compound & space group & case & method & density of states within about 0.4 eV of the Fermi energy [states/eV per atom] \\
\hline
LaPd4Ag2 & I4/mmm & - & r2SCAN+SOC & 0.373 \\
TiCo$_{6}$Al$_{5}$ & Cmmm & neutral Co vacancy defect (Vac$_{\mathrm{Co}}$) (next to 6 Al and 2 Ti), 36-atom supercell & HSE06 & 0.273 \\